Relaxed structures from a DFT study of interstitial F in amorphous In-Zn oxide (In:Zn = 2:1)

They can include metastable forms and reference structures, such as a clean host or a free molecule. Learned potentials proposed many of the starting structures, and made any amorphous part.

A periodic cell (FIn48O96Zn24, charge -1), relaxed in r2SCAN:
169
Lattice="13.0828 0 0 0 13.0828 0 0 0 13.0828" pbc="T T T"
Zn 9.705 3.689 0.149
O 6.084 7.828 0.24
O 5.102 11.432 0.285
O 10.485 1.837 0.42
O 0.072 7.769 0.544
O 0.284 2.993 0.607
O 7.797 12.841 0.625
Zn 4.001 12.995 0.616
O 11.016 4.974 0.914
O 3.122 8.998 0.919
O 0.343 10.859 0.916
O 2.147 0.117 1.042
O 3.032 3.251 0.988
O 8.076 9.755 0.972
O 5.189 1.49 1.054
O 8.083 2.97 1.084
O 10.325 7.897 1.082
O 10.625 10.88 1.192
O 5.365 5.214 1.278
Zn 1.653 1.916 1.572
O 8.046 6.348 1.638
In 6.488 10.892 1.813
O 1.203 5.389 1.869
In 7.111 1.179 2.019
In 3.339 5.254 2.018
In 7.149 4.452 2.181
In 5.871 7.303 2.242
Zn 10.236 1.591 2.322
In 12.69 4.075 2.309
In 10.085 6.234 2.434
Zn 0.343 7.191 2.377
In 9.693 9.468 2.448
In 12.174 11.5 2.393
Zn 4.399 2.308 2.697
O 3.909 7.033 3.011
In 3.07 8.969 3.026
F 3.553 11.129 2.968
Zn 2.194 12.626 2.953
O 6.163 12.573 2.998
O 11.148 3.066 3.125
O 6.07 9.252 3.092
O 11.164 0.062 3.26
O 0.871 2.274 3.391
O 6.316 2.783 3.383
O 12.1 6.005 3.394
O 1.052 8.597 3.449
O 3.432 0.905 3.612
O 8.678 1.16 3.581
O 8.529 10.828 3.646
O 3.61 3.89 3.675
O 9.027 4.866 3.773
O 6.334 5.789 3.79
O 0.582 12.037 3.808
O 9.377 7.824 3.896
O 11.384 9.977 3.875
In 12.8 0.843 4.454
Zn 0.235 9.965 4.485
In 9.531 12.436 4.484
In 4.745 12.576 4.534
Zn 2.31 2.772 4.744
In 8.016 6.458 4.753
In 10.304 3.629 4.906
In 5.015 4.654 4.937
In 7.122 9.835 4.867
O 3.518 9.214 5.044
In 7.364 1.996 5.112
In 12.972 5.995 5.308
Zn 10.529 8.806 5.262
O 11.435 1.944 5.629
O 1.137 4.176 5.713
O 6.652 7.921 5.74
O 5.845 11.15 5.766
O 3.124 12.121 5.765
O 5.766 0.951 5.896
In 4.531 7.805 6.106
O 6.333 3.711 6.202
O 11.545 4.692 6.241
O 10.888 12.16 6.249
O 8.941 2.77 6.307
O 11.639 7.608 6.297
O 8.894 9.528 6.3
O 8.384 12.976 6.256
O 3.212 2.27 6.432
O 4.087 5.826 6.35
O 0.578 10.289 6.352
O 0.552 0.722 6.469
O 1.281 6.907 6.483
O 8.607 6.004 6.673
In 2.743 10.314 6.696
In 12.89 2.95 6.91
Zn 12.731 11.965 6.983
In 10.137 1.054 7.134
Zn 0.194 8.418 7.142
In 2.552 0.42 7.173
In 6.359 12.518 7.247
In 2.283 5.261 7.398
In 5.067 2.415 7.502
In 8.038 7.96 7.486
In 9.358 11.213 7.575
In 7.93 4.191 7.677
In 10.798 6.082 7.688
O 3.748 8.797 7.736
O 4.704 0.362 8.355
O 11.611 1.978 8.393
O 0.979 3.794 8.481
O 2.538 11.541 8.485
O 6.931 2.533 8.586
O 3.893 3.866 8.571
O 7.401 11.353 8.583
O 9.851 4.403 8.709
O 6.458 8.307 8.714
O 9.485 7.256 8.833
O 9.724 12.949 8.825
O 0.837 8.906 8.852
O 12.719 12.155 8.949
O 12.417 6.095 8.988
O 10.308 10.094 9.035
O 2.015 1.017 9.251
O 2.541 6.305 9.342
Zn 2.416 2.855 9.403
O 7.341 5.158 9.604
In 3.7 8.195 9.689
In 13.014 1.038 9.763
Zn 10.57 3.001 9.842
In 1.133 10.684 9.839
Zn 12.906 4.502 9.947
In 3.57 12.737 10.029
Zn 6.811 6.945 10.111
In 6.729 9.937 10.09
Zn 8.298 12.819 10.128
In 0.647 7.301 10.167
In 4.023 5.003 10.305
Zn 9.195 5.404 10.323
In 11.112 11.549 10.326
In 10.059 8.443 10.407
O 4.697 9.916 10.539
In 7.173 3.135 10.587
O 12.253 2.884 10.793
O 4.968 6.785 10.756
O 7.875 8.376 11.038
O 2.731 3.523 11.241
O 12.011 8.038 11.213
O 2.234 8.555 11.23
O 7.453 1.171 11.26
O 9.213 3.48 11.277
O 12.821 10.829 11.332
O 7.4 11.447 11.337
O 2.472 11.546 11.418
O 5.491 3.932 11.506
O 0.261 5.577 11.601
O 9.908 12.736 11.552
O 0.039 0.496 11.748
O 4.48 0.605 11.68
O 9.675 6.545 11.768
O 10.258 9.945 11.816
Zn 6.285 12.841 12.19
In 3.73 10.085 12.379
Zn 8.993 1.149 12.484
In 4.316 2.584 12.516
Zn 12.18 1.923 12.568
In 11.642 6.506 12.645
Zn 4.994 6.359 12.72
Zn 0.944 12.157 12.664
In 1.562 4.454 12.792
In 9.025 11.26 12.836
In 12.114 9.584 12.881
O 3.033 6.032 12.981
Zn 1.98 7.72 13.043
In 8.232 7.762 13.068

A periodic cell (FIn48O96Zn24, charge -1), relaxed in HSE06:
169
Lattice="13.0828 0 0 0 13.0828 0 0 0 13.0828" pbc="T T T"
In 8.235 7.76 0.004
Zn 9.695 3.689 0.146
O 6.101 7.801 0.266
O 5.085 11.428 0.281
O 10.493 1.849 0.414
O 0.291 3.012 0.6
O 0.045 7.782 0.551
O 7.824 12.889 0.59
Zn 4.007 13.01 0.62
O 11.01 4.995 0.92
O 3.113 9.019 0.918
O 0.286 10.893 0.896
O 2.145 0.123 1.031
O 5.202 1.497 1.037
O 3.038 3.252 0.974
O 8.055 9.772 0.98
O 8.097 2.972 1.113
O 10.278 7.896 1.106
O 10.586 10.896 1.215
O 5.362 5.198 1.288
Zn 1.654 1.926 1.573
O 8.041 6.322 1.646
In 6.429 10.838 1.799
O 1.202 5.382 1.882
In 7.115 1.159 2.016
In 3.337 5.242 2.02
In 7.136 4.44 2.175
Zn 10.241 1.603 2.325
In 12.664 4.102 2.273
In 5.886 7.276 2.255
In 10.07 6.24 2.445
Zn 0.334 7.197 2.383
In 12.142 11.5 2.397
In 9.678 9.475 2.453
Zn 4.419 2.3 2.708
Zn 2.199 12.609 2.938
O 3.921 7.022 2.984
In 3.08 8.939 3.04
F 3.545 11.091 2.979
O 6.175 12.531 2.966
O 11.177 3.066 3.139
O 6.097 9.221 3.102
O 11.158 0.064 3.276
O 0.896 2.241 3.401
O 6.333 2.762 3.367
O 12.097 6.012 3.402
O 1.074 8.597 3.442
O 3.481 0.855 3.573
O 8.667 1.149 3.587
O 3.631 3.893 3.683
O 8.566 10.808 3.698
O 9.058 4.88 3.802
O 6.35 5.777 3.804
O 0.57 12.042 3.783
O 9.357 7.826 3.903
O 11.403 9.954 3.859
In 12.801 0.844 4.447
Zn 0.25 9.975 4.469
In 9.524 12.445 4.495
In 4.776 12.57 4.526
Zn 2.3 2.807 4.751
In 8.023 6.451 4.767
In 10.319 3.626 4.913
In 7.141 9.825 4.872
In 5.005 4.689 4.953
In 7.363 2.018 5.102
O 3.528 9.182 5.064
In 12.945 5.987 5.316
Zn 10.523 8.808 5.258
O 11.446 1.946 5.634
O 1.122 4.179 5.724
O 6.662 7.926 5.756
O 5.876 11.155 5.75
O 3.172 12.113 5.78
O 5.798 0.944 5.891
O 6.321 3.716 6.188
In 4.564 7.828 6.161
O 8.941 2.766 6.293
O 11.537 4.692 6.253
O 4.072 5.855 6.349
O 11.625 7.601 6.305
O 8.899 9.529 6.328
O 0.601 10.284 6.344
O 10.887 12.157 6.254
O 8.4 12.955 6.271
O 0.564 0.715 6.449
O 3.229 2.251 6.413
O 1.252 6.892 6.478
O 8.587 6.009 6.687
In 2.756 10.316 6.692
In 12.888 2.953 6.911
Zn 12.735 11.964 6.974
In 2.556 0.419 7.149
In 10.147 1.044 7.126
Zn 0.197 8.419 7.138
In 6.358 12.512 7.241
In 2.267 5.285 7.398
In 5.071 2.41 7.487
In 8.062 7.963 7.497
In 9.348 11.226 7.585
In 7.934 4.196 7.673
In 10.809 6.085 7.708
O 3.746 8.81 7.767
O 4.706 0.367 8.35
O 11.619 1.974 8.379
O 0.98 3.806 8.465
O 2.532 11.555 8.476
O 6.921 2.564 8.572
O 3.899 3.856 8.554
O 7.385 11.37 8.595
O 9.848 4.41 8.702
O 6.493 8.321 8.717
O 9.506 7.268 8.839
O 9.724 12.962 8.816
O 0.816 8.914 8.86
O 12.708 12.159 8.945
O 12.422 6.1 9.001
O 10.26 10.114 9.069
O 2.002 1.03 9.23
O 2.547 6.297 9.335
Zn 2.411 2.868 9.388
O 7.345 5.165 9.601
In 13.006 1.036 9.747
In 3.682 8.176 9.711
Zn 10.569 3.007 9.83
In 1.122 10.7 9.81
Zn 12.933 4.51 9.956
In 3.543 12.774 10.015
Zn 6.8 6.952 10.112
In 6.728 9.934 10.103
Zn 8.295 12.807 10.122
In 0.63 7.317 10.172
In 4.04 4.983 10.276
Zn 9.188 5.406 10.328
In 11.111 11.546 10.328
In 10.043 8.45 10.426
In 7.179 3.134 10.57
O 4.711 9.843 10.579
O 12.253 2.885 10.768
O 4.958 6.757 10.755
O 7.872 8.375 11.059
O 7.465 1.18 11.229
O 2.736 3.542 11.233
O 11.997 8.038 11.217
O 2.215 8.524 11.229
O 9.204 3.492 11.269
O 12.82 10.82 11.304
O 7.389 11.439 11.345
O 2.475 11.54 11.386
O 5.488 3.901 11.478
O 9.902 12.709 11.542
O 0.261 5.587 11.618
O 0.023 0.497 11.721
O 4.469 0.613 11.666
O 9.676 6.551 11.779
O 10.26 9.936 11.845
Zn 6.295 12.864 12.18
In 3.714 10.095 12.376
Zn 9.001 1.128 12.483
In 4.317 2.586 12.51
Zn 12.19 1.94 12.552
In 11.637 6.518 12.647
Zn 0.941 12.17 12.648
Zn 4.979 6.366 12.73
In 1.575 4.465 12.789
In 9.013 11.256 12.84
In 12.118 9.597 12.864
O 3.025 6.036 13.015
Zn 1.973 7.729 13.055
